First-principles data

SrGaP (Cmcm) by HSE06 hybrid DFT => formation energy -0.84 eV per atom
triclinic (H3O)4HfOsF12 (#2) by r2SCAN+rVV10 (remark: the magnetic order is undecided) => magnetic moment 0.07 μB per atom
orthorhombic CaNiGa4 (#63) by r2SCAN meta-GGA => bulk modulus 77 GPa
cubic ThMg16Al12 (#217) by r2SCAN meta-GGA => magnetic moment 0.00 μB per atom
Er4RuHg (F-43m) by r2SCAN+rVV10 => shear modulus 31 GPa, Young's modulus 82 GPa
rhombohedral ordered Bi2Te1.5S1.5 (#166), (0001) surface by r2SCAN+rVV10 => ionization energy 6.12 eV
rhombohedral Sr2Zr7O16 (#148) by HSE06 hybrid DFT => calculated least direct gap 5.83 eV, calculated band gap with spin-orbit coupling 5.67 eV
tetragonal MnNi9Ga2 (#123) by r2SCAN meta-GGA => volume 11.1 Å³ per atom
tetragonal CdAl4Sb4S (#82) by derived from a search for surface states (r2SCAN) (remark: may differ on a face or cut of like energy) => share of the crystal's semilocal gap that the face keeps 70 %
tetragonal LaIr2GaSi (#129) by r2SCAN meta-GGA => magnetic moment 0.00 μB per atom
Ti3Te2 (I4/mmm), (001) surface by optB86b-vdW => surface energy 0.25 J/m²
orthorhombic La2Rh3Al5 (#72), (011) surface by r2SCAN meta-GGA => surface energy 1.33 J/m²
monoclinic Ba2Ag2HfSe5 (#12) by HSE06 hybrid DFT => calculated least direct gap 1.28 eV
wurtzite-stannite copper zinc germanium sulfide (#31) by HSE06 hybrid DFT => complexity factor of the holes in HSE06 1.4, hole mass in HSE06, in the lightest direction 0.41 mₑ, hole mass in HSE06, in the heaviest direction 1.96 mₑ, least vertical distance from the holes' band to the next, near its edge, in HSE06 0.16 eV, assured complexity factor of the holes in HSE06 1.4, assured density-of-states mass of the holes in HSE06 1.05 mₑ
gamma-barium pentafluoroaluminate (#4) by r2SCAN meta-GGA => magnetic moment 0.00 μB per atom
cubic LiCuTe (#216) by HSE06 hybrid DFT => calculated band gap 1.99 eV
cubic ruthenium tetroxide, point defect Se_Ru by the study of a defect (r2SCAN+rVV10, against HSE06's band edges) => defect's formation energy in mid-gap, under the growth that favours it 2.38 eV
triclinic ZnSnF4 (#2), (001) surface by r2SCAN+rVV10 => surface energy 0.32 J/m²
Ru2B3 (P63/mmc), (10-10) surface by r2SCAN meta-GGA (remark: on (10−10), O next to B, H to Ru) => energy of H2O's fragments side by side in r2SCAN -1.26 eV
monoclinic LaPSe4 (#11), (001) surface by r2SCAN+rVV10 => semilocal electron affinity 4.64 eV, semilocal ionisation energy 6.06 eV
Pb2WO5 (C2/m) by G₀W₀@r2SCAN (with r2SCAN's spin-orbit coupling added) => calculated least direct gap by G0W0 with spin-orbit coupling 4.75 eV, calculated excess of the least direct gap over the band gap by G0W0 with spin-orbit coupling 0.32 eV
tetragonal Cu8Ge (#139) by r2SCAN meta-GGA => formation energy 0.01 eV per atom
Cd2AuAlS4 (I-42m) by r2SCAN meta-GGA => volume 23.0 Å³ per atom
MgMnTi(PO4)3 (Cc) by r2SCAN+U => largest atomic moment 3.29 μB, magnetisation 0.22 T, lead of parallel spins over the best other order 4 meV per magnetic atom
monoclinic Sr2CaWO6 by r2SCAN meta-GGA => density 5.93 g/cm³, energy above competing phases -40 meV/atom, cohesive energy 6.13 eV/atom
orthorhombic SrTm2O4 (#62) by HSE06 with spin-orbit coupling where it matters, over all directions (remark: without spin-orbit coupling) => electron effective mass 0.70 electron masses
monoclinic RbBi4Se7 (#12) by r2SCAN+rVV10 => volume 32.5 Å³ per atom
rhombohedral Cu4SnP10 (#160) by r2SCAN+rVV10 => volume 17.8 Å³ per atom
Y4GaTe3 (Cmmm), (010) surface by r2SCAN meta-GGA => surface energy 0.60 J/m²
tetragonal SrAl2Te4 (#97) by HSE06 hybrid DFT => calculated least direct gap 2.32 eV, calculated band gap with spin-orbit coupling 1.93 eV
trigonal BiGaTeO6 (#149), (0001) surface by r2SCAN+rVV10 => surface energy 0.95 J/m²
orthorhombic HfNbC (#74) by r2SCAN meta-GGA => magnetic moment 0.00 μB per atom